Calculated properties

When Co₃Ir (space group Pm-3m) is calculated with r2SCAN (remark: doubtful), the isotropic shear modulus μ (Hill approximation) is 106.6 GPa, the Young's modulus E in the Hill approximation is 276.6 GPa, the mixing energy relative to Ir and Co in the Fm-3m structure is 15.45 meV/atom, the VRH Poisson's ratio is 0.297, the speed of sound (longitudinal, polycrystalline) is 5.392 km/s and the polycrystalline transverse sound velocity is 2.898 km/s. When Pd₆Si₂Ge (space group P-6) is calculated with PET-OMat-S (machine-learned potential), the isotropic shear modulus μ (Hill approximation) is 48.91 GPa, the Young's modulus E in the Hill approximation is 133.6 GPa, the highest zone-center phonon frequency of the computed cell is 346.9 cm-1 and the mixing enthalpy with respect to P31m Pd₂Ge and P31m Pd₂Si is -13.54 meV/atom. When Sc4InN5 (space group I4/mmm) is calculated with PET-OMat-S+D3(BJ) (machine-learned potential), the isotropic shear modulus μ (Hill approximation) is 138.6 GPa, the Young's modulus E in the Hill approximation is 336.5 GPa, the second-order elastic constant C11 is 401.7 GPa, the second-order elastic constant C12 is 84.63 GPa, the second-order elastic constant C13 is 110.2 GPa and the second-order elastic constant C33 is 350.8 GPa. We ran PBEsol on SiC₇ (space group P-43m) and found that its isotropic shear modulus μ (Hill approximation) is 341.4 GPa, its Young's modulus E in the Hill approximation is 773.1 GPa, its mixing energy relative to C and Si in the Fd-3m structure is 433.6 meV/atom, its VRH Poisson's ratio is 0.132, its calculated Vickers hardness (empirical relation) is 51.55 GPa and its speed of sound (longitudinal, polycrystalline) is 15.34 km/s.